First-principles data

formula, space group, case, method, remark, substitution energy [eV]
tetragonal SrZnSb2, #129, "calcium on the strontium site, 1-in-8 replacement", optB88-vdW, doubtful: it includes the strain energy of another functional's geometry, 0.31
Te2SeO7, -, "V substituting for Te in a sheet, 1 in 8", DFT (PBEsol), -, -3.15